formula & case & method & bond distance of the new Ge-Cl bond in the product state [Å] \\
\hline
H-passivated Ge(100)-(2×1), each dimer atom bonded to one H & reaction Ge-H* + AlCl3 → Ge-Cl* + AlHCl2 (ligand's swap with surface hydrogen), 1.28 nm² cell & r2SCAN+rVV10 & 2.19 \\